{"compound": "Ta4AlC3", "space_group": "P63/mmc", "system": "W substituting for Ta (3-fold site), 3.12% W", "method": "r2SCAN", "unit-cell edge length a [Å]": 3.125, "lattice constant c [Å]": 24.12, "average distance from the dopant site to its 3 nearest neighbors [Å]": 2.129, "relative change in mean atomic volume [%]": -0.252}
{"compound": "Ni3Pt2Y", "space_group": "P6/mmm", "system": "Lu substitutional on Y, 1 in every 6 substituted", "method": "PBEsol", "unit-cell edge length a [Å]": 5.005, "lattice constant c [Å]": 4.133, "average distance from the dopant site to its 18 nearest neighbors [Å]": 3.118, "relative change in mean atomic volume [%]": -0.284}
{"compound": "Ga3In2PAs4", "space_group": "Cm", "system": "Cd substitutional on In (next to 3 As and 1 P), 1 in every 6 substituted", "method": "r2SCAN", "unit-cell edge length a [Å]": 13.66, "b lattice parameter [Å]": 4.065, "lattice constant c [Å]": 10.03, "average distance from the dopant site to its 4 nearest neighbors [Å]": 2.592, "relative change in mean atomic volume [%]": -0.299}
{"compound": "MnScGe", "space_group": "I4/mmm", "system": "Hf substitutional on Sc, 1 in every 10 substituted", "method": "r2SCAN", "unit-cell edge length a [Å]": 3.896, "lattice constant c [Å]": 14.03, "average distance from the dopant site to its 9 nearest neighbors [Å]": 2.923, "relative change in mean atomic volume [%]": -0.855}
{"compound": "Sn2CuPdLa", "space_group": "Cmme", "system": "Co substitutional on Pd, 1 in every 6 substituted", "method": "r2SCAN", "unit-cell edge length a [Å]": 6.378, "b lattice parameter [Å]": 6.388, "lattice constant c [Å]": 10.74, "average distance from the dopant site to its 5 nearest neighbors [Å]": 2.524, "relative change in mean atomic volume [%]": -1.219}
{"compound": "AlCo2Ta2", "space_group": "P4/mbm", "system": "Ga substitutional on Al, 1 in every 6 substituted", "method": "r2SCAN", "unit-cell edge length a [Å]": 6.815, "lattice constant c [Å]": 3.064, "average distance from the dopant site to its 14 nearest neighbors [Å]": 2.896, "relative change in mean atomic volume [%]": -0.078}
{"compound": "Y2AsSb", "space_group": "R-3m", "method": "r2SCAN", "unit-cell edge length a [Å]": 4.240, "lattice constant c [Å]": 20.97}
{"compound": "Ru2B3", "space_group": "P63/mmc", "system": "F substitutional on B (6-fold site), 1 in every 24 substituted", "method": "r2SCAN", "unit-cell edge length a [Å]": 2.903, "lattice constant c [Å]": 12.94, "average distance from the dopant site to its 6 nearest neighbors [Å]": 2.291, "relative change in mean atomic volume [%]": 0.973}